Calculated properties

[ωB97M-V//PBE0-D3(BJ)] gas-phase reaction [Lu(OtBu)3]2 → 2 Lu(OtBu)3 (remark: not checked against measurements): dissociation enthalpy at 298 K = 333.6 kJ/mol, Gibbs energy of reaction at 298 K and 1 bar = 252 kJ/mol, Gibbs energy of reaction at 500 K and 1 bar = 194 kJ/mol, Gibbs energy of reaction at 700 K and 1 bar = 136 kJ/mol